| compound | case | functional | remark | result |
|---|---|---|---|---|
| the reaction TaI5* + AlH2* → TaI4* + AlH2I* on Al-terminated Al3Ta(110) | - | harmonic transition-state theory on r2SCAN+rVV10//rev-vdW-DF2 | the same calculation in rev-vdW-DF2 missed its lab check on barriers; a lower minimum lies just before the saddle; further bonds break past the saddle | log10 of the forward rate constant in s⁻¹ (200 °C, per site at unit coverages) 11.3; log10 of the forward rate constant in s⁻¹ (300 °C, per site at unit coverages) 11.5; log10 of the forward rate constant in s⁻¹ (400 °C, per site at unit coverages) 11.6 |
| CHCHCHCHC(a) → CCHCHCHC(a) + H(a) on the Ir(111) facet | - | harmonic transition-state theory on rev-vdW-DF2 | this method missed its lab check on barriers | log10 of the forward rate constant in s⁻¹ (200 °C) 9.1; log10 of the forward rate constant in s⁻¹ (300 °C) 9.9; log10 of the forward rate constant in s⁻¹ (400 °C) 10.5; log10 of the backward rate constant in s⁻¹ (300 °C, per site at unit coverages) 6.2 |
| reaction MoO2(CH3)Cl* + H* → MoO2Cl* + CH4* on the Mo(321) surface | - | harmonic transition-state theory on rev-vdW-DF2 | this method missed its lab check on barriers; the saddle is only one stage's, and another may be higher; DFT didn't follow the whole path | log10 of the forward rate constant in s⁻¹ (200 °C, per site at unit coverages) -0.3; log10 of the forward rate constant in s⁻¹ (300 °C, per site at unit coverages) 2.0; log10 of the forward rate constant in s⁻¹ (400 °C, per site at unit coverages) 3.7; log10 of the backward rate constant in s⁻¹ (300 °C, per site at unit coverages) 3.9 |
| W(OH)F4* dissociation to WF4* + OH* on Si-terminated WSi2(112) (tetragonal phase) | - | harmonic transition-state theory on r2SCAN+rVV10//rev-vdW-DF2 | the same calculation in rev-vdW-DF2 missed its lab check on barriers | log10 of the forward rate constant in s⁻¹ (200 °C) 10.4; log10 of the forward rate constant in s⁻¹ (300 °C) 11.0; log10 of the forward rate constant in s⁻¹ (400 °C) 11.3; log10 of the backward rate constant in s⁻¹ (300 °C, per site at unit coverages) 8.7 |
| CH2F2(a) → CHF2(a) + H(a) on the Rh(111) facet | - | harmonic transition-state theory on rev-vdW-DF2 | this method missed its lab check on barriers | log10 of the forward rate constant in s⁻¹ (200 °C) 6.3; log10 of the forward rate constant in s⁻¹ (300 °C) 7.3; log10 of the forward rate constant in s⁻¹ (400 °C) 8.0; log10 of the backward rate constant in s⁻¹ (300 °C, per site at unit coverages) 5.1; log10 of the reaction probability per collision from the gas (300 °C) -5.8 |
| the reaction cyclo[CH(SiI)CHCHCHCH]* → cyclo[CH(Si)CHCHCHCH]* + I* on Si-terminated hexagonal MoSi2(10-11) | - | harmonic transition-state theory on rev-vdW-DF2 | this method missed its lab check on barriers | log10 of the forward rate constant in s⁻¹ (200 °C) 7.2; log10 of the forward rate constant in s⁻¹ (300 °C) 8.0; log10 of the forward rate constant in s⁻¹ (400 °C) 8.7 |
| reaction Ru(chd)(CO)3* + O* → Ru(CO)3* + cyclo[CH(O)CH2CH2CHCHCH]* on Ru(0001) | chd: 1,3-cyclohexadiene | harmonic transition-state theory on RPBE//rev-vdW-DF2 | only an estimate, as no saddle converged | log10 of the forward rate constant in s⁻¹ (200 °C, per site at unit coverages) -9.5; log10 of the forward rate constant in s⁻¹ (300 °C, per site at unit coverages) -5.1; log10 of the forward rate constant in s⁻¹ (400 °C, per site at unit coverages) -2.1; log10 of the backward rate constant in s⁻¹ (300 °C, per site at unit coverages) -2.7 |
| *NH3 + *F → *NH2 + *HF on the mixed Ni/Si-terminated NiSi(111) surface | - | harmonic transition-state theory on r2SCAN+rVV10//rev-vdW-DF2 | the same calculation in rev-vdW-DF2 missed its lab check on barriers | log10 of the forward rate constant in s⁻¹ (200 °C, per site at unit coverages) -5.0; log10 of the forward rate constant in s⁻¹ (300 °C, per site at unit coverages) -2.0; log10 of the forward rate constant in s⁻¹ (400 °C, per site at unit coverages) 0.1 |
| reaction ScCp2Cl* + H* → ScCpCl* + CpH* on Al/Sc-terminated Al3Sc(111) | - | harmonic transition-state theory on r2SCAN+rVV10//rev-vdW-DF2 | the same calculation in rev-vdW-DF2 missed its lab check on barriers; DFT didn't follow the whole path; an earlier saddle may be higher | log10 of the forward rate constant in s⁻¹ (200 °C, per site at unit coverages) 6.0; log10 of the forward rate constant in s⁻¹ (300 °C, per site at unit coverages) 7.1; log10 of the forward rate constant in s⁻¹ (400 °C, per site at unit coverages) 7.9; log10 of the backward rate constant in s⁻¹ (300 °C, per site at unit coverages) 8.7 |
| reaction Al(C2H5)* → Al* + C2H5* on Al-terminated γ-TiAl(110) | - | harmonic transition-state theory on RPBE//rev-vdW-DF2 | - | log10 of the forward rate constant in s⁻¹ (200 °C) -1.2; log10 of the forward rate constant in s⁻¹ (300 °C) 1.2; log10 of the forward rate constant in s⁻¹ (400 °C) 2.9; log10 of the backward rate constant in s⁻¹ (300 °C, per site at unit coverages) 10.7 |
| OH_ads → H_ads + O_ads step on Si-terminated TiSi2(111) with the C54 structure | - | harmonic transition-state theory on RPBE//rev-vdW-DF2 | - | log10 of the forward rate constant in s⁻¹ (200 °C) 6.6; log10 of the forward rate constant in s⁻¹ (300 °C) 7.7; log10 of the forward rate constant in s⁻¹ (400 °C) 8.5; log10 of the backward rate constant in s⁻¹ (300 °C, per site at unit coverages) 3.3 |
| reaction CH3NC* + O* → CH2NC* + OH* on the W(110) surface | - | harmonic transition-state theory on rev-vdW-DF2 | this method missed its lab check on barriers | log10 of the forward rate constant in s⁻¹ (200 °C, per site at unit coverages) -5.6; log10 of the forward rate constant in s⁻¹ (300 °C, per site at unit coverages) -2.4; log10 of the forward rate constant in s⁻¹ (400 °C, per site at unit coverages) -0.2; log10 of the backward rate constant in s⁻¹ (300 °C, per site at unit coverages) 9.2 |
| CH3CNCH3(ads) → CH3CNCH2(ads) + H(ads) on IrAl(110) with mixed Al/Ir termination | - | harmonic transition-state theory on r2SCAN+rVV10//rev-vdW-DF2 | the same calculation in rev-vdW-DF2 missed its lab check on barriers; a stray imaginary mode, so a lower structure may lie near | log10 of the forward rate constant in s⁻¹ (200 °C) 1.1; log10 of the forward rate constant in s⁻¹ (300 °C) 3.2; log10 of the forward rate constant in s⁻¹ (400 °C) 4.6; log10 of the backward rate constant in s⁻¹ (300 °C, per site at unit coverages) 6.3 |
| the reaction AlH2I* → AlHI* + H* on Al-terminated θ-CuAl2(001) | - | harmonic transition-state theory on optB88-vdW//rev-vdW-DF2 | the same calculation in rev-vdW-DF2 missed its lab check on barriers | log10 of the forward rate constant in s⁻¹ (200 °C) 9.4; log10 of the forward rate constant in s⁻¹ (300 °C) 10.0; log10 of the forward rate constant in s⁻¹ (400 °C) 10.5; log10 of the backward rate constant in s⁻¹ (300 °C, per site at unit coverages) 10.6; log10 of the reaction probability per collision from the gas (300 °C) 0.0 |
| the reaction CH2C(O)CHC(O)CHO* → CH2C(O)CHC(O)CO* + H* on Cu(111) | - | harmonic transition-state theory on r2SCAN+rVV10//rev-vdW-DF2 | the same calculation in rev-vdW-DF2 missed its lab check on barriers | log10 of the forward rate constant in s⁻¹ (200 °C) 3.3; log10 of the forward rate constant in s⁻¹ (300 °C) 5.0; log10 of the forward rate constant in s⁻¹ (400 °C) 6.3; log10 of the backward rate constant in s⁻¹ (300 °C, per site at unit coverages) 9.6 |
| reaction CoCp(CO)2* → Co(CO)2* + (Cp)* on Si-terminated CoSi2(111) | - | harmonic transition-state theory on rev-vdW-DF2 | this method missed its lab check on barriers; DFT didn't follow the whole path | log10 of the forward rate constant in s⁻¹ (200 °C) 6.7; log10 of the forward rate constant in s⁻¹ (300 °C) 7.9; log10 of the forward rate constant in s⁻¹ (400 °C) 8.7; log10 of the backward rate constant in s⁻¹ (300 °C, per site at unit coverages) -1.0; log10 of the reaction probability per collision from the gas (300 °C) -0.1 |
| reaction Al(CH3CH(CH2)CH3)(CH2CHCH2)* → Al(CH3CH(CH2)CH3)* + CH2CHCH2* on Al/Co-terminated CoAl(110) | - | harmonic transition-state theory on optB88-vdW//rev-vdW-DF2 | the same calculation in rev-vdW-DF2 missed its lab check on barriers | log10 of the forward rate constant in s⁻¹ (200 °C) 11.4; log10 of the forward rate constant in s⁻¹ (300 °C) 11.7; log10 of the forward rate constant in s⁻¹ (400 °C) 11.9; log10 of the backward rate constant in s⁻¹ (300 °C, per site at unit coverages) 9.1 |
| reaction Co(acac)* → Co(CH3C(O)CHC(CH2)O)* + H* on Co(0001) | acac: acetylacetonate | harmonic transition-state theory on optB88-vdW//rev-vdW-DF2 | the same calculation in rev-vdW-DF2 missed its lab check on barriers | log10 of the forward rate constant in s⁻¹ (200 °C) 9.0; log10 of the forward rate constant in s⁻¹ (300 °C) 9.7; log10 of the forward rate constant in s⁻¹ (400 °C) 10.2; log10 of the backward rate constant in s⁻¹ (300 °C, per site at unit coverages) 7.0 |
| dissociation of adsorbed CH3CH2CH3 into CH3CH2CH2* and H* on Si-terminated TaSi2(10-12) | - | harmonic transition-state theory on rev-vdW-DF2 | this method missed its lab check on barriers | log10 of the forward rate constant in s⁻¹ (200 °C) -0.6; log10 of the forward rate constant in s⁻¹ (300 °C) 1.5; log10 of the forward rate constant in s⁻¹ (400 °C) 3.0; log10 of the backward rate constant in s⁻¹ (300 °C, per site at unit coverages) 0.7; log10 of the reaction probability per collision from the gas (300 °C) -10.8 |
| the reaction Zn(acac)* → Zn* + acac* on Ni(111) | acac: acetylacetonate | harmonic transition-state theory on optB88-vdW//rev-vdW-DF2 | the same calculation in rev-vdW-DF2 missed its lab check on barriers | log10 of the forward rate constant in s⁻¹ (200 °C) 6.6; log10 of the forward rate constant in s⁻¹ (300 °C) 7.5; log10 of the forward rate constant in s⁻¹ (400 °C) 8.0; log10 of the backward rate constant in s⁻¹ (300 °C, per site at unit coverages) 10.2 |
| dissociation of adsorbed AlF into adsorbed Al and F on the Al-terminated Al3Ti(110) surface | - | harmonic transition-state theory on RPBE//rev-vdW-DF2 | - | log10 of the forward rate constant in s⁻¹ (200 °C) 4.6; log10 of the forward rate constant in s⁻¹ (300 °C) 6.0; log10 of the forward rate constant in s⁻¹ (400 °C) 7.0; log10 of the backward rate constant in s⁻¹ (300 °C, per site at unit coverages) 9.8; log10 of the reaction probability per collision from the gas (300 °C) 0.0 |